| compound | space group | case | functional | remark | result |
|---|---|---|---|---|---|
| Mn2Hg2CdO5 | R3m, #160 | - | PBEsol | - | density of states within about 0.2 eV of the Fermi level 0.292 states/eV per atom; spin polarisation near the Fermi level 60.48 %; largest spin moment on one atom 4.037 μB |
| Ta3ZrW2 | P4/mmm | - | HSE12 | - | density of states within about 0.2 eV of the Fermi level 0.716 states/eV per atom |
| SnPd2Ca | R-3m, #166 | - | WC | - | density of states within about 0.2 eV of the Fermi level 0.504 states/eV per atom; mean Fermi velocity 7.089 10⁵ m/s |
| AlLu2Si2 | Immm, #71 | on the lattice of Hf2AlSi2 | r2SCAN+SOC | - | density of states within about 0.2 eV of the Fermi level 0.396 states/eV per atom |
| CuAgZr4 | Cmmm, #65 | - | HSE06 | - | density of states within about 0.2 eV of the Fermi level 0.471 states/eV per atom |
| MgMnNi4Au2N2 | I4/mmm | -1% biaxial strain in the (100) plane | HSE03 | not the ground state | density of states within about 0.2 eV of the Fermi level 0.159 states/eV per atom; spin polarisation near the Fermi level -17.84 %; largest spin moment on one atom 3.458 μB |
| Pt3Mn2 | I4/mmm, #139 | - | r2SCAN | not the ground state | density of states within about 0.2 eV of the Fermi level 0.373 states/eV per atom; spin polarisation near the Fermi level 9.87 %; shear modulus (Hill average) 74.75 GPa; Young's modulus (Hill average) 198.4 GPa; elastic constant C11 306.0 GPa; elastic constant C12 108.3 GPa |
| NbTiGe | P4/nmm, #129 | - | HSEsol | - | density of states within about 0.2 eV of the Fermi level 0.459 states/eV per atom |
| Ga4NAs2P | R3m, #160 | - | r2SCAN | - | density of states within about 0.2 eV of the Fermi level 0.059 states/eV per atom |
| TiCuSiP | P4/nmm | on the lattice of ZrCuSiP | LDA | - | density of states within about 0.2 eV of the Fermi level 0.276 states/eV per atom |
| AgPd2Sr2 | Immm, #71 | +0.75% shear strain between [010] and [100] | optB88-vdW | - | density of states within about 0.2 eV of the Fermi level 0.332 states/eV per atom |
| HfNbPtS6 | P3m1 | on the lattice of HfTiPtS6 | HSE06 | - | density of states within about 0.2 eV of the Fermi level 0.187 states/eV per atom |
| NiMgP | P-6m2, #187 | - | TM | - | density of states within about 0.2 eV of the Fermi level 0.401 states/eV per atom; mean Fermi velocity 6.999 10⁵ m/s |
| Zn3Cu2Rh | P4/mmm, #123 | - | PBEsol | - | density of states within about 0.2 eV of the Fermi level 0.293 states/eV per atom; shear modulus (Hill average) 51.43 GPa; Young's modulus (Hill average) 138.6 GPa; elastic constant C11 184.3 GPa; elastic constant C12 134.7 GPa; elastic constant C13 142.6 GPa |
| Sc2RhAu | P4/mmm | - | LDA | - | density of states within about 0.2 eV of the Fermi level 0.738 states/eV per atom; mean Fermi velocity 4.534 10⁵ m/s |
| AlIn3NAs3 | Cm, #8 | - | r2SCAN+D3(BJ)-ATM | - | density of states within about 0.2 eV of the Fermi level 0.063 states/eV per atom |
| ZnCuCdAu | F-43m, #216 | - | MS2 | - | density of states within about 0.2 eV of the Fermi level 0.245 states/eV per atom; mean Fermi velocity 13.81 10⁵ m/s |
| PdNi2S4 | Cmmm, #65 | at 6 GPa | optB86b-vdW | - | density of states within about 0.2 eV of the Fermi level 0.551 states/eV per atom |
| Ga2In3N4As | R3m, #160 | - | WC | - | density of states within about 0.2 eV of the Fermi level 0.041 states/eV per atom |
| HfTiS2Se2 | P-3m1, #164 | at 6 GPa | rVV10 | - | density of states within about 0.2 eV of the Fermi level 0.214 states/eV per atom |
| Pt2RhTi3 | P4/mmm, #123 | - | LDA | - | density of states within about 0.2 eV of the Fermi level 1.085 states/eV per atom |
| Si4GePt3 | R3, #146 | - | r2SCAN | - | density of states within about 0.2 eV of the Fermi level 0.244 states/eV per atom |
| Nb3CN2 | Amm2 | - | LAK | - | density of states within about 0.2 eV of the Fermi level 0.219 states/eV per atom |
| Cu4Zn5 | I4/mmm, #139 | at 12 GPa | HSEsol | - | density of states within about 0.2 eV of the Fermi level 0.167 states/eV per atom |
| Al3Fe4 | I4/mmm, #139 | +3% uniaxial strain along [001] | PBEsol | - | density of states within about 0.2 eV of the Fermi level 0.690 states/eV per atom; spin polarisation near the Fermi level -14.23 %; largest spin moment on one atom 2.003 μB; energy relative to the unstrained cell 2.120 meV/atom; uniaxial stress, positive in tension 2.046 GPa |
| Cu3Se2 | R32, #155 | - | r2SCAN | - | density of states within about 0.2 eV of the Fermi level 0.859 states/eV per atom; Drude plasma energy (mean over directions) 2.828 eV; Drude plasma energy (in the basal plane) 2.502 eV; Drude plasma energy (along c) 3.387 eV; resistivity times mean free path, ρλ (mean over directions) 14.45 10⁻¹⁶ Ω m²; resistivity times mean free path, ρλ (in the basal plane) 18.61 10⁻¹⁶ Ω m² |
| IrLiIn2 | Fm-3m | on the lattice of IrRhIn2 | TPSS | - | density of states within about 0.2 eV of the Fermi level 0.357 states/eV per atom; mean Fermi velocity 9.140 10⁵ m/s |
| Mo8Ta | I4/mmm, #139 | +2.25% shear strain between [001] and [100] | r2SCAN+D3(BJ)-ATM | - | density of states within about 0.2 eV of the Fermi level 0.481 states/eV per atom; energy relative to the unstrained cell 2.552 meV/atom; shear stress 2.345 GPa |
| Zn2CaBaGe2 | P-3m1, #164 | - | M06-SX | - | density of states within about 0.2 eV of the Fermi level 0.106 states/eV per atom |
| Au3In | P63/mmc | - | r2SCAN | - | density of states within about 0.2 eV of the Fermi level 0.321 states/eV per atom |
| Ta2CTe2 | R-3m | - | rVV10 | - | density of states within about 0.2 eV of the Fermi level 0.262 states/eV per atom; shear modulus (Hill average) 27.01 GPa; Young's modulus (Hill average) 70.53 GPa; elastic constant C11 198.1 GPa; elastic constant C12 46.09 GPa; elastic constant C13 21.59 GPa |
| InGa3PSb3 | Amm2 | - | TASK | - | density of states within about 0.2 eV of the Fermi level 0.023 states/eV per atom |